DFT-r2SCAN gives orthorhombic Cs12RhIr3F28 (#71) a density of 5.16 g/cm³, an energy above competing phases of -1 meV/atom and a cohesive energy of 3.88 eV/atom.
DFT-r2SCAN predicts that rhombohedral Zr5Ge2C3 (#166) has a density of 6.66 g/cm³, a cohesive energy of 6.85 eV/atom and a states at Fermi level of 0.32 per eV per atom.
DFT-r2SCAN gives GdCuAl (P-62m) a density of 7.11 g/cm³, an energy above competing phases of -33 meV/atom, a cohesive energy of 4.28 eV/atom and a states at Fermi level of 0.51 per eV per atom.
DFT-r2SCAN predicts that cubic GeSb12O20 (#197) has a density of 6.22 g/cm³, an energy above competing phases of 64 meV/atom and a cohesive energy of 4.14 eV/atom.
DFT-r2SCAN predicts that cubic Ni7InSi16 (#225) has a density of 4.79 g/cm³, an energy above competing phases of 183 meV/atom, a cohesive energy of 4.69 eV/atom and a states at Fermi level of 0.37 per eV per atom.
DFT-r2SCAN predicts that orthorhombic Ba6Pt (#62) has a density of 4.11 g/cm³, a cohesive energy of 2.89 eV/atom and a states at Fermi level of 0.80 per eV per atom.
DFT-r2SCAN gives cubic Li3DyPd8Sn4 (#221) a density of 9.43 g/cm³, an energy above competing phases of 41 meV/atom and a states at Fermi level of 0.41 per eV per atom.
r2SCAN+rVV10 gives tetragonal TlNiS (#88) a density of 8.42 g/cm³, an energy above competing phases of 69 meV/atom, a cohesive energy of 3.78 eV/atom and a states at Fermi level of 0.29 per eV per atom.
r2SCAN+rVV10 predicts that monoclinic Ag2PbHgSe2S2 (#5) has a density of 6.62 g/cm³, an energy above competing phases of 119 meV/atom and a cohesive energy of 2.88 eV/atom.
DFT-r2SCAN predicts that orthorhombic HfZr2Bi3 (#63) has a density of 10.90 g/cm³, an energy above competing phases of -9 meV/atom, a cohesive energy of 4.51 eV/atom and a states at Fermi level of 0.58 per eV per atom.
r2SCAN+rVV10 gives hexagonal ScAlCO (#186) a density of 3.60 g/cm³, an energy above competing phases of -37 meV/atom and a cohesive energy of 6.59 eV/atom.
DFT-r2SCAN predicts that ZrCo7Pd24 (Pm-3m) has a density of 10.93 g/cm³, an energy above competing phases of 47 meV/atom, a cohesive energy of 4.38 eV/atom and a states at Fermi level of 0.78 per eV per atom.
Experiment gives BaSi2O5 (Pnma) a density of 3.7 g/cm³ (sanbornite (β, orthorhombic)). r2SCAN+rVV10 gives low-BaSi2O5 a density of 3.83 g/cm³, an energy above competing phases of -5 meV/atom and a cohesive energy of 6.48 eV/atom.
DFT-r2SCAN gives monoclinic Mg3TeSe2 (#9) a density of 3.47 g/cm³, an energy above competing phases of 16 meV/atom and a cohesive energy of 3.40 eV/atom.
r2SCAN+rVV10 gives orthorhombic La3Zn4Si4 (#71) a density of 5.88 g/cm³, an energy above competing phases of 5 meV/atom, a cohesive energy of 4.17 eV/atom and a states at Fermi level of 0.34 per eV per atom.
In the lab, WGe2 (MoSi2 type, I4/mmm) shows a density of 12.1 g/cm³ (X-ray density, Ge-rich limit of homogeneity range, X-ray powder diffraction). DFT-r2SCAN predicts that orthorhombic WGe2 (#62) has a density of 11.57 g/cm³, an energy above competing phases of 71 meV/atom, a cohesive energy of 5.17 eV/atom and a states at Fermi level of 0.11 per eV per atom.